DFT results

When CaCu6As2 in P4/mmm is calculated with PBEsol, the mean atomic volume is 14.9 Å3/atom.
We ran r2SCAN on tetragonal Co7Pb in I4/mmm (remark: doubtful; without LO-TO splitting) and found that its highest Γ-point phonon frequency is 259 cm-1.
We ran PET-MAD-S 1.6 (machine-learned potential) on orthorhombic Sr2LiAgP2 in Pmm2 (remark: without LO-TO splitting) and found that its highest Γ-point phonon frequency is 435 cm-1.
We ran PBEsol+DMFT on tetragonal MnIn2 in P4/mmm and found that its largest lasting magnetic moment of any d shell in the paramagnetic regime is 3.113 μB and its highest instantaneous on-site magnetic moment of the d electrons is 3.356 μB.
When rhombohedral Sc3In3HfSe8 in R-3m is calculated with PBEsol, the bulk modulus is 39 GPa.
We ran LDA on Ga2TeS in P4/mmm and found that its mean density of states in a window of roughly ±0.2 eV centred on EF is 0.355 states/eV per atom and its mean Fermi velocity ⟨vF⟩ is 8.851 10⁵ m/s.
When Cd2WVN4 in P-6m2 (on the lattice of Cd2WMoN4) is calculated with HSE06, the highest spin moment of any atom is 1.158 μB.
We ran r2SCAN+rVV10 on monoclinic CsKGe2H6 in Pm (on the lattice of RbKGe2H6) and found that its calculated band gap is 2.36 eV.
We ran r2SCAN on orthorhombic GeSe2 (germanium(IV) selenide) in Fdd2 and found that its average electron effective mass is 3.58 m_e.
We ran PBEsol on tetragonal SmFe2C2 in I4/mmm and found that its theoretical density is 8.245 g/cm^3, its mean distance to the closest neighbouring atom is 2.105 Å, its unit cell dimension a is 3.416 Å, its c lattice constant is 9.875 Å and its average nearest-neighbor distance at the 22-coordinate Sm site is 3.073 Å.
We ran WC on hexagonal TaN (tantalum(III) nitride) in P63/mmc and found that its mean density of states in a window of roughly ±0.2 eV centred on EF is 0.178 states/eV per atom.
When orthorhombic RbZnAuTe2 in Cmme (+1.2% biaxial strain in the (010) plane) is calculated with vdW-DF, the calculated min. direct gap is 1.913 eV.